Computed values

Cd2Hg2SeTe3 (space group Pmm2, No. 25) by r2SCAN+rVV10 => shear modulus 13 GPa, Young's modulus 36 GPa
Al3N6Pm8 (space group P2/m, No. 10) by DFT-r2SCAN => shear modulus 71 GPa, Young's modulus 176 GPa
Ca6Sb2Te3 (space group C2/m) by r2SCAN+rVV10 => shear modulus 18 GPa, Young's modulus 45 GPa
In2Mo3Nb3O12 (space group Pmm2, No. 25) by DFT-r2SCAN => shear modulus 39 GPa, Young's modulus 102 GPa
O7STe2 (space group Pmn21, No. 31) by r2SCAN+rVV10 => shear modulus 22 GPa, Young's modulus 56 GPa
Al4AsP3 (space group P63mc, No. 186) by DFT-r2SCAN => shear modulus 48 GPa, Young's modulus 122 GPa
CsFe2Os2Sc6Te2 (space group P4/mmm, No. 123) by DFT-r2SCAN => shear modulus 28 GPa, Young's modulus 69 GPa
Ir3OsY2 (space group R-3m, No. 166) by DFT-r2SCAN => shear modulus 74 GPa, Young's modulus 200 GPa